Simulation summary

We ran r²SCAN+rVV10//rev-vdW-DF2 on adsorbed Si(CH3)3 on Cu(111) (remark: the same calculation in rev-vdW-DF2 missed its lab check) and found that its reaction energy to form it from the gases CH4, SiH4 and H2 is 0.03 eV.